ordered Hf0.5Zr0.5Si2 (P-1) | HSE06 | formation energy -0.6 eV/atom